adatom of Ti on the Se face of free-standing Janus 2H-MoSSe monolayer
functional: HSE06
remark: the same atoms are lower as another defect; such sites, shapes and spins missed their lab check
out-of-plane height of Ti above the monolayer's outer atomic plane in the +1 charge state: 1.83 Å
Bader charge of Ti for the defect in charge state +1: 1.00 e
total magnetic moment (spin only) in charge state 0: 4 μB
d(Ti–Se) to the nearest neighbour at q = 0: 2.49 Å
out-of-plane height of Ti above the monolayer's outer atomic plane in the 0 charge state: 1.63 Å
Bader charge of Ti for the defect in charge state 0: 0.96 e